{"compound": "HfNbFe₂", "space_group": "Fm-3m, no. 225", "method": "r²SCAN", "D(EF) with spin-orbit interaction [per eV per atom]": 0.66, "cohesive energy including spin-orbit coupling [eV atom⁻¹]": 5.44}
{"compound": "vacancy-ordered double perovskite Cs₂PdI₆", "method": "r2SCAN+rVV10", "D(EF) with spin-orbit interaction [per eV per atom]": 0.07}
{"compound": "TaNb10", "space_group": "C2/m", "method": "r²SCAN", "D(EF) with spin-orbit interaction [per eV per atom]": 1.39, "cohesive energy including spin-orbit coupling [eV atom⁻¹]": 6.46}
{"compound": "Cr2CoIr5", "space_group": "Amm2", "method": "r²SCAN", "D(EF) with spin-orbit interaction [per eV per atom]": 0.76, "cohesive energy including spin-orbit coupling [eV atom⁻¹]": 5.61}
{"compound": "HfZn₂₂", "space_group": "Fd-3m, no. 227", "method": "r²SCAN", "D(EF) with spin-orbit interaction [per eV per atom]": 0.15, "cohesive energy including spin-orbit coupling [eV atom⁻¹]": 1.73}
{"compound": "Ni7GaBi2As2", "space_group": "I4/mmm", "method": "r²SCAN", "D(EF) with spin-orbit interaction [per eV per atom]": 0.40}
{"compound": "Pd₅Bi₂", "space_group": "Cccm, no. 66", "method": "r²SCAN", "D(EF) with spin-orbit interaction [per eV per atom]": 0.50}
{"compound": "SrAu₂Al₂", "space_group": "P4/nmm, no. 129", "method": "r²SCAN", "D(EF) with spin-orbit interaction [per eV per atom]": 0.45}
{"compound": "Rb₆HgF₁₂", "space_group": "R-3, no. 148", "method": "r²SCAN", "D(EF) with spin-orbit interaction [per eV per atom]": 0.54}
{"compound": "Pd2AuZn", "space_group": "P4/mmm", "method": "r²SCAN", "D(EF) with spin-orbit interaction [per eV per atom]": 0.25}
{"compound": "Bi2MnPd3O8", "space_group": "P-1", "method": "r2SCAN+U", "D(EF) with spin-orbit interaction [per eV per atom]": 0.26}
{"compound": "Au₂Sb", "space_group": "Cmcm, no. 63", "method": "r²SCAN", "D(EF) with spin-orbit interaction [per eV per atom]": 0.40}
{"compound": "La₂MgCoSb", "space_group": "P4/mmm, no. 123", "method": "r2SCAN+rVV10", "D(EF) with spin-orbit interaction [per eV per atom]": 0.42}
{"compound": "PtSbS₄", "space_group": "C2/m, no. 12", "method": "r2SCAN+rVV10", "D(EF) with spin-orbit interaction [per eV per atom]": 0.65}
{"compound": "Ti₂Au₈Al", "space_group": "Immm, no. 71", "method": "r²SCAN", "D(EF) with spin-orbit interaction [per eV per atom]": 0.49}
{"compound": "Sr₂Ir₃PtSb₄", "space_group": "P-4m2, no. 115", "method": "r²SCAN", "D(EF) with spin-orbit interaction [per eV per atom]": 0.47}
{"compound": "BaPt₄Si₁₂", "space_group": "Im-3, no. 204", "method": "r²SCAN", "D(EF) with spin-orbit interaction [per eV per atom]": 0.48}
{"compound": "EuIr₂Ga₈", "space_group": "Pbam, no. 55", "method": "r²SCAN", "D(EF) with spin-orbit interaction [per eV per atom]": 0.23}
{"compound": "LiTl₃Sb₂Se₆", "space_group": "C2/m, no. 12", "method": "r2SCAN+rVV10", "D(EF) with spin-orbit interaction [per eV per atom]": 0.38}
{"compound": "TbRhSn", "space_group": "P-62m, no. 189", "method": "r²SCAN", "D(EF) with spin-orbit interaction [per eV per atom]": 0.66}
{"compound": "W₂Cr₃Si", "space_group": "R-3m, no. 166", "method": "r²SCAN", "D(EF) with spin-orbit interaction [per eV per atom]": 0.79, "cohesive energy including spin-orbit coupling [eV atom⁻¹]": 5.07}
{"compound": "LiNiPt₂", "space_group": "Cmmm, no. 65", "method": "r²SCAN", "D(EF) with spin-orbit interaction [per eV per atom]": 0.57, "cohesive energy including spin-orbit coupling [eV atom⁻¹]": 4.48}
{"compound": "Na₄Bi₃MnSe₈", "space_group": "R-3m, no. 166", "method": "r2SCAN+rVV10", "D(EF) with spin-orbit interaction [per eV per atom]": 0.24}
{"compound": "Y₂CoIr₃Si₄", "space_group": "P-4m2, no. 115", "method": "r²SCAN", "D(EF) with spin-orbit interaction [per eV per atom]": 0.51, "cohesive energy including spin-orbit coupling [eV atom⁻¹]": 6.07}
{"compound": "CsAg2OsBr8", "space_group": "P-1", "method": "r2SCAN+rVV10", "D(EF) with spin-orbit interaction [per eV per atom]": 0.41}
{"compound": "Ta₅Nb₄W", "space_group": "P4/mmm, no. 123", "method": "r²SCAN", "D(EF) with spin-orbit interaction [per eV per atom]": 1.26, "cohesive energy including spin-orbit coupling [eV atom⁻¹]": 7.07}
{"compound": "SrAu11Sn", "space_group": "C2/m", "method": "r²SCAN", "D(EF) with spin-orbit interaction [per eV per atom]": 0.28}
{"compound": "Hg₂In₂ClF", "space_group": "Pmc2₁, no. 26", "method": "r2SCAN+rVV10", "D(EF) with spin-orbit interaction [per eV per atom]": 0.09}
{"compound": "Pt₅Cu₄Ga", "space_group": "P4/mmm, no. 123", "method": "r²SCAN", "D(EF) with spin-orbit interaction [per eV per atom]": 0.49}
{"compound": "Ag15In4Sb", "space_group": "P4/mmm", "method": "r²SCAN", "D(EF) with spin-orbit interaction [per eV per atom]": 0.27}
{"compound": "MnNi6Sb", "space_group": "P-6m2", "method": "r²SCAN", "D(EF) with spin-orbit interaction [per eV per atom]": 0.85}
{"compound": "Sc₄Sn₂N", "space_group": "I4/mmm, no. 139", "method": "r²SCAN", "D(EF) with spin-orbit interaction [per eV per atom]": 0.75}